Q: What does HSE06 on r2SCAN geometries give for an O atom (bonded to 4 Zn; 3.32 Å from the defect) at an O vacancy (charge +2; the missing O was bonded to 1 Ga and 3 Zn; nearest metals Zn at 1.8 Å, Zn at 2.1 Å, Zn at 2.3 Å, Ga at 2.5 Å and Zn at 3.2 Å) in a-GaZnO (Ga:Zn = 1:5) (remark: such values missed their lab check; a learned potential made the glass)?
A: The ¹⁷O quadrupole coupling constant (C_Q) is -1.67 MHz.

Q: What does HSE06 on r2SCAN geometries give for an O atom (bonded to 2 Ga and 1 Zn; 3.23 Å from the defect) at an O vacancy holding two H (charge 0; as two H on metals; the missing O was bonded to 1 Ga and 3 Zn; nearest metals Ga at 1.8 Å, Zn at 2.1 Å, Zn at 2.2 Å, Zn at 3.1 Å and Zn at 3.2 Å) in a-GaZnO (Ga:Zn = 1:2) (remark: such values missed their lab check; a learned potential made the glass; includes a lasting rearrangement of the glass)?
A: The ¹⁷O quadrupole coupling constant (C_Q) is 5.56 MHz.

Task: estimate the LAK on r2SCAN geometries result for an O atom (bonded to 3 In at 2.05 to 2.11 Å) in amorphous In2O3 (defect-free, quenched sample 5) (remark: such values missed their lab check; a learned potential made the glass).
Answer: ¹⁷O quadrupole coupling constant (C_Q) 5.00 MHz

Task: estimate the LAK on r2SCAN geometries result for an O atom (bonded to 2 Ga and 1 Zn; 3.02 Å from the defect) at an O vacancy (charge 0; the missing O was bonded to 2 Ga and 2 Zn; nearest metals Ga at 1.5 Å, Zn at 1.6 Å, Zn at 2.3 Å, Ga at 2.7 Å and Ga at 3.5 Å) in amorphous phase of In-Ga-Zn-O with 1:3:6 cation stoichiometry (remark: such values missed their lab check; a learned potential made the glass).
Answer: ¹⁷O quadrupole coupling constant (C_Q) 5.17 MHz

Q: What does LAK on r2SCAN geometries give for an O atom (bonded to 1 In, 1 Ga and 1 Zn; 2.73 Å from the defect) at an O vacancy (charge +2; the missing O was bonded to 2 In and 2 Zn; nearest metals Zn at 2.1 Å, In at 2.2 Å, In at 2.4 Å, Zn at 3.1 Å and In at 3.8 Å) in amorphous phase of In-Ga-Zn-O with 3:1:1 cation stoichiometry (remark: such values missed their lab check; a learned potential made the glass; the sign means little, as η is near 1)?
A: The ¹⁷O quadrupole coupling constant (C_Q) is -2.45 MHz.

Task: estimate the LAK on r2SCAN geometries result for an O atom (bonded to 2 In and 2 Zn at 1.92 to 2.23 Å) in a-InZnO (In:Zn = 1:3) (defect-free, quenched sample 7) (remark: such values missed their lab check; a learned potential made the glass).
Answer: ¹⁷O quadrupole coupling constant (C_Q) -1.68 MHz

Q: What does r2SCAN give for an O atom (bonded to 1 Ga and 3 Zn; 3.00 Å from the defect) at an O vacancy (charge 0; the missing O was bonded to 2 Ga and 1 Zn; nearest metals Ga at 1.2 Å, Ga at 1.7 Å, Zn at 2.7 Å, Ga at 3.1 Å and Zn at 3.3 Å) in a-GaZnO (Ga:Zn = 1:1) (remark: such values missed their lab check; a learned potential made the glass)?
A: The ¹⁷O quadrupole coupling constant (C_Q) is 2.86 MHz and the EFG asymmetry parameter η is 0.41.

Task: estimate the r2SCAN result for an O atom (bonded to 4 In; 3.48 Å from the defect) at interstitial H (charge -1; as a hydroxyl; nearest metals In at 2.6 Å, In at 2.8 Å, In at 2.8 Å, In at 2.8 Å and In at 2.8 Å) in amorphous In-Zn oxide (In:Zn = 5:1) (remark: such values missed their lab check; a learned potential made the glass; it may ionize in a larger cell; metals trap two of the electrons, and in HSE06 such forms are almost never as stable as charge +1; includes a lasting rearrangement of the glass; the sign means little, as η is near 1).
Answer: ¹⁷O quadrupole coupling constant (C_Q) -1.91 MHz and EFG asymmetry parameter η 0.94

Q: What does HSE06 on r2SCAN geometries give for an O atom (bonded to 3 In; 3.16 Å from the defect) at an O vacancy (charge 0; the missing O was bonded to 4 In; nearest metals In at 1.9 Å, In at 2.2 Å, In at 2.3 Å, In at 2.7 Å and In at 3.9 Å) in amorphous phase of In-Ga-Zn-O with 4:1:1 cation stoichiometry (remark: such values missed their lab check; a learned potential made the glass)?
A: The ¹⁷O quadrupole coupling constant (C_Q) is 5.54 MHz.

Q: What does r2SCAN give for an O atom (bonded to 1 In and 2 Zn; to 1 In and 3 Zn without the defect; 2.98 Å from the defect) at interstitial H (charge -1; as a hydroxyl; nearest metals Zn at 2.5 Å, Zn at 2.7 Å, In at 2.8 Å, Zn at 2.8 Å and In at 3.1 Å) in a-InZnO (In:Zn = 1:2) (remark: such values missed their lab check; a learned potential made the glass; it may ionize in a larger cell; metals trap two of the electrons, and in HSE06 such forms are almost never as stable as charge +1; includes a lasting rearrangement of the glass)?
A: The ¹⁷O quadrupole coupling constant (C_Q) is -1.50 MHz and the EFG asymmetry parameter η is 0.68.

Q: What does HSE06 on r2SCAN geometries give for an O atom (bonded to 4 In; 3.29 Å from the defect) at an O vacancy (charge +2; the missing O was bonded to 1 In and 2 Ga; nearest metals Ga at 2.1 Å, Ga at 2.2 Å, In at 2.3 Å, Ga at 3.2 Å and In at 3.5 Å) in a-InGaO (In:Ga = 2:1) (remark: such values missed their lab check; a learned potential made the glass)?
A: The ¹⁷O quadrupole coupling constant (C_Q) is 1.92 MHz.

Q: What does LAK on r2SCAN geometries give for an O atom (bonded to 1 In and 2 Ga; 2.91 Å from the defect) at an O vacancy with one H 2.3 Å away (charge -1; as H on metal; the missing O was bonded to 4 In; the metals nearest to the vacant site are Ga at 1.6 Å, In at 2.2 Å, In at 2.3 Å, In at 2.6 Å and In at 3.7 Å) in a-InGaO (In:Ga = 3:1) (remark: such values missed their lab check; a learned potential made the glass; it may ionize in a larger cell; metals trap two of the electrons, and in HSE06 such forms are almost never as stable as charge +1)?
A: The ¹⁷O quadrupole coupling constant (C_Q) is 4.24 MHz.

Task: estimate the HSE06 on r2SCAN geometries result for an O atom (bonded to 2 In, 1 Ga and 1 Zn; 3.28 Å from the defect) at interstitial H (charge -1; as H on metal; nearest metals In at 1.7 Å, Ga at 2.6 Å, In at 2.7 Å, Ga at 2.8 Å and Zn at 2.8 Å) in amorphous phase of In-Ga-Zn-O with 1:4:1 cation stoichiometry (remark: such values missed their lab check; a learned potential made the glass; usually not the lowest form at this charge).
Answer: ¹⁷O quadrupole coupling constant (C_Q) 2.27 MHz

Q: What does r2SCAN give for an O atom (bonded to 1 In and 2 Ga; 2.94 Å from the defect) at an O vacancy holding one H (charge -1; as H on metal; the missing O was bonded to 2 Ga and 1 Zn; nearest metals Ga at 1.4 Å, Ga at 2.1 Å, Zn at 2.6 Å, Ga at 2.9 Å and Ga at 3.1 Å) in amorphous phase of In-Ga-Zn-O with 1:2:1 cation stoichiometry (remark: such values missed their lab check; a learned potential made the glass; it may ionize in a larger cell; metals trap two of the electrons, and in HSE06 such forms are almost never as stable as charge +1)?
A: The ¹⁷O quadrupole coupling constant (C_Q) is 5.68 MHz and the EFG asymmetry parameter η is 0.84.

Task: estimate the LAK on r2SCAN geometries result for an O atom (bonded to 3 In and 2 Zn; to 2 In and 2 Zn without the defect; 3.89 Å from the defect) at an O vacancy (charge +2; the missing O was bonded to 4 In and 1 Zn; nearest metals In at 2.3 Å, In at 2.3 Å, Zn at 2.4 Å, In at 2.4 Å and In at 2.5 Å) in a-InZnO (In:Zn = 2:1) (remark: such values missed their lab check; a learned potential made the glass).
Answer: ¹⁷O quadrupole coupling constant (C_Q) -1.15 MHz

Task: estimate the r2SCAN result for an O atom (bonded to 1 In, 1 Ga and 2 Zn; to 2 In, 1 Ga and 1 Zn without the defect; 3.15 Å from the defect) at interstitial H (charge -1; as a hydroxyl; nearest metals Zn at 2.4 Å, Zn at 2.5 Å, Ga at 2.9 Å, Ga at 3.2 Å and In at 3.3 Å) in amorphous phase of In-Ga-Zn-O with 3:1:2 cation stoichiometry (remark: such values missed their lab check; a learned potential made the glass; it may ionize in a larger cell; metals trap two of the electrons, and in HSE06 such forms are almost never as stable as charge +1; includes a lasting rearrangement of the glass).
Answer: ¹⁷O quadrupole coupling constant (C_Q) -3.30 MHz and EFG asymmetry parameter η 0.45